{"formula": "Zr2CSn MAX phase", "xc": "GGA-PBEsol", "C33 [GPa]": 250.3, "C44 [GPa]": 100.4, "ν_VRH": 0.235, "polycrystalline longitudinal sound velocity [km/s]": 5.925, "shear sound speed (polycrystalline) [km/s]": 3.487, "Debye temperature derived from elastic moduli [K]": 442.5}